Calculations on an Er-on-Al substitution (Er_Al) in ordered Ga0.125Al0.875N [Cm, no. 8] (ordered alloy, Wyckoff position 2a, coordinated by 4 N at an average distance of 1.90 Å) with DD-RSH-CAM yield a shortest Er–N bond length, q = +1 of 2.14 Å, an Er displacement from the ideal lattice site, charge state +1 of 0.15 Å, a shortest Er–N bond length, q = 0 of 2.15 Å and an Er displacement from the ideal lattice site, charge state 0 of 0.06 Å. With r²SCAN, we obtain for an Er-on-C substitution in Si2CN4 [Aea2, No. 41] (remark: this charge state isn't settled) a shortest Er–N bond length, q = -3 of 2.05 Å, an Er displacement from the ideal lattice site, charge state -3 of 1.82 Å, a shortest Er–N bond length, q = -4 of 2.05 Å and an Er displacement from the ideal lattice site, charge state -4 of 1.90 Å.